Task: estimate the DFT (r2SCAN) result for Zr2CoCu (space group P21/m).
Answer: elastic constant C11 187 GPa, elastic constant C12 96.9 GPa, elastic constant C13 103 GPa, elastic constant C22 156 GPa, elastic constant C23 112 GPa and elastic constant C33 148 GPa

Q: What does DFT (r2SCAN) give for monoclinic Al3Zn2Ag4 (space group No. 12)?
A: The plasma energy ħω_p is 6.25 eV, the √⟨v_F²⟩ is 9.85 ×10⁵ m/s, the ρλ is 13.2 ×10⁻¹⁶ Ω m², the minimum plasma frequency is 6.08 eV, the largest principal plasma frequency is 6.36 eV and the best-axis ρλ is 12.3 ×10⁻¹⁶ Ω m².

Task: estimate the r2SCAN+rVV10 shifted to the HSE06 gap result for Hg3As2Br2 (space group P-1).
Answer: calculated optical absorption onset relative to E_g 0.44 eV, direct absorption onset at α = 10 μm⁻¹ 2.46 eV, optical absorption coefficient for vertical transitions at a wavelength of 589 nm 3.6 per μm and ideal PCE at 0.5 μm absorber thickness (direct transitions only) 17.6 %

Q: What does DFT (r2SCAN) give for Pd8Si2Te (space group C2/m)?
A: The cell volume per atom is 15.5 Å³/atom.